r2SCAN predicts that B2 MnNi [Pm-3m, #221] has a spin polarisation of the current, negative for the minority spin of 80 %, a lowest plasma frequency of any direction of 6.34 eV, a highest plasma frequency of any direction of 6.34 eV, a resistivity times mean free path of 10.0 10⁻¹⁶ Ω m², a resistivity times mean free path, along the best axis of 10.0 10⁻¹⁶ Ω m² and a resistivity times mean free path, along the worst axis of 10.0 10⁻¹⁶ Ω m².
r2SCAN gives pyrochlore Dy₂Pt₂O₇ a formation energy of -2.27 eV/atom.
HSE06+D3 gives zinc-blende ZnS [F-43m] a net magnetic moment of 0.00 μB/atom.
HSE06, as a correction to r2SCAN predicts that a K₄OS(121) slab [Pnna, #52] has an ionisation energy by HSE06 at the most stable face of 2.91 eV and an electron affinity by HSE06 of 0.55 eV.
the study of a defect (r2SCAN+rVV10, against HSE06's band edges, with one trapped carrier's self-interaction removed) predicts that S-site Cl (ClS) in Ag₁₂Ti₅SnS₁₈ [P1, #1] has a defect's formation energy in mid-gap, under the growth that favours it of -0.02 eV.
r2SCAN predicts that a LaIr₂InN(131) slab [Cmcm, #63] has a surface energy of 1.11 J/m2.
r2SCAN gives NaAlSi [P4/nmm, #129] a bulk modulus of 44 GPa.
r2SCAN gives the (010) surface of RbAgZrTeS2 [P21/m] a surface energy of 0.35 J/m2.
r2SCAN+rVV10 gives Nb₅Hg₂Te₂ [I4/mmm, #139] a density of 9.29 g/cm³, a cohesive energy of 4.70 eV/atom and a states at Fermi level of 0.721 per eV per atom.
r2SCAN predicts that Zr₆In₄C₃H₂ [P3m1, #156] has a formation energy of -0.71 eV/atom.
r2SCAN gives interstitial He (Heᵢ) in RbKAl₂Ta₂O₆F₆ [Cm, #8] (remark: in a cell of 18 atoms) a binding energy of one added He atom of -0.19 eV and a volume that one added He atom takes up of 2.6 Å³.
r2SCAN, against HSE06's band edges gives Al-site Be (BeAl) in In₂Al₂TeS₅ [P3₁, #144] a dopant acceptor level above the valence-band top of 0.84 eV and a defect's deepest level, from the nearer band edge of 0.84 eV.
PBEsol gives the (001) surface of Ta2Te [P4/nmm] a surface energy of 0.11 J/m2.
r2SCAN+rVV10 gives the (100) surface of CuPd(HCO3)(NO3)3 [P21] an adsorption energy of H2O by the try's functional of -0.64 eV.
r2SCAN gives cubic ZrO₂ a density of 6.21 g/cm³ and a cohesive energy of 7.48 eV/atom. When it is measured, the density is 5.89 g/cm³ (cubic, single crystal). When ZrO2 (P21/c) is measured, the cohesive energy is 7.59 eV per atom (atomization enthalpy at 298 K, from measured heats, thermochemical cycle).
r2SCAN predicts that a neutral N vacancy defect (VN) in Mg₈RhTi₃₁N₄₀ [P4/m, #83] has a change of the net moment by a vacancy of 0.00 μB.
r2SCAN predicts that CaUO₄ [Cmmm, #65] has a volume of 14.8 Å³/atom.
r2SCAN+U gives the (0001) surface of BaNi3O7 [R-3] (no spin) a surface energy of 0.43 J/m2.
r2SCAN+rVV10 predicts that Rb₅Ga₁₂Ge₁₄As₈ [F-43m, #216] has a bulk modulus of 55 GPa.
HSE06 gives PbTi7Sn8F48 [Fm-3m] a theoretical band gap of 1.70 eV.
r2SCAN gives a LaPt₄Au(331) slab [F-43m, #216] a surface energy of 1.48 J/m2.
the study of adsorption in HSE06+D4 (starting from r2SCAN's structures) gives a BaCdSe₂(001) slab [Pnma, #62] an adsorption energy of O by HSE06+D4 of 1.90 eV, an adsorption energy of S by HSE06+D4 of 0.52 eV and an adsorption energy of O less that of S by HSE06+D4 of 1.38 eV.
r2SCAN predicts that Sc2Tc [I4/mmm] has a shear modulus of 13 GPa and a Young's modulus of 38 GPa.
G0W0 with spin-orbit coupling gives HgZn₂BeTe₄ [I-42m, #121] a theoretical band gap of 1.99 eV.